Q: What does MACE-MPA-0 (machine-learned potential) give for the (10$\bar{1}$0) Al$_3$PtY$_3$Ge$_2$ surface [#189] (6.0 Å thick layer)?
A: The surface energy per unit area is 1.15 J/m2.

Q: What does DFT (PBEsol) give for La4PtNi2Pd [Pmm2]?
A: The incompressibility is 74 GPa.

Task: estimate the DFT (r2SCAN) result for Al$_3$W$_6$NbTa$_2$ [#71].
Answer: mean atomic volume 16.0 A^3/atom

Q: What does MS0 give for a neutral vacant Sc site (next to 1 S and 5 Se) in ordered Sc$_2$S$_{0.5}$Se$_{2.5}$ [#12] (30-atom host supercell, chemical potentials taken from the elemental phases) (remark: doubtful: it includes the strain energy of another functional's geometry)?
A: The energy of formation is 5.95 eV.

Q: What does DFT (r2SCAN) give for GaAgMg$_2$S$_4$ [#121]?
A: The lattice parameter a is 5.730 Å, the c-axis lattice parameter is 10.74 Å, the density is 3.339 g/cc, the mean nearest-neighbor separation is 2.358 Å and the minimum nearest-neighbour distance is 2.282 Å.

Task: estimate the HSE06+D3 result for BiAlSe [#11].
Answer: calculated minimum direct energy gap 1.269 eV

Task: estimate the rev-vdW-DF2 result for a sheet of In2Sb2S3Te3 [Pm] (2 layers).
Answer: calculated band gap E$_g$ 0.00 eV

Q: What does r2SCAN+rVV10 give for the (110) Ni$_4$Sc$_5$Mg surface [#123] (4.5 Å thick layer)?
A: The work function φ is 3.34 eV.

Task: estimate the optPBE-vdW result for L10 IrNb.
Answer: density of states within about 0.4 eV of the Fermi energy 0.854 states/eV per atom

Task: estimate the DFT (r2SCAN) result for Mn incorporated on the Ti sublattice in spinel Ti$_2$MgO$_4$ (6.25% Mn doping) (remark: doubtful).
Answer: lattice parameter a 8.497 Å, mean distance between the dopant and its 6 nearest neighbours 2.147 Å and atomic volume change ΔΩ/Ω$_0$ 0.518 %

Q: What does HISS give for a neutral vacant Mo site (site 3 of 5) in Pt$_2$Ir$_4$Mo$_5$W [#25] (48 atoms per supercell)?
A: The density of states within about 0.4 eV of the Fermi energy is 0.516 states/eV per atom.

Q: What does DFT (PBEsol) give for the (10$\bar{1}$0) SnPd$_6$Sb$_2$ surface [#189] (19.3 Å thick layer)?
A: The surface energy per unit area is 1.18 J/m2.

Q: What does MACE-MPA-0 (machine-learned potential) give for a neutral Fe-on-Al antisite defect in Al$_2$PdIr$_2$FeTi$_2$ [#115] (32-atom host supercell, chemical potentials taken from the elemental phases)?
A: The energy of formation is 1.73 eV.

Task: estimate the DFT (r2SCAN) result for NiRuLaAs$_2$ [#129].
Answer: ΔH$_f$ -0.92 eV per atom

Task: estimate the hybrid DFT (HSE06) result for the (11$\bar{2}$0) Ga$_2$MnMo$_3$C$_2$ surface [#156] (6.0 Å thick layer).
Answer: net spin moment 0.55 μ_B/atom

Q: What does r2SCAN+SOC give for Au substituting for Zn in Pt9CuZn2 [P4/mmm] (12.5% Au)?
A: The density of states within about 0.4 eV of the Fermi energy is 0.759 states/eV per atom.